Q: What does r²SCAN+SOC give for RbBa2ReO6 (P21/c)?
A: The spin-orbit-induced spin splitting in the valence band is 0.00 meV, the valence-band spin-splitting coefficient α is 0.00 eV Å, the spin-splitting energy ΔE (CB) is 0.00 meV and the conduction-band spin-splitting coefficient α is 0.00 eV Å.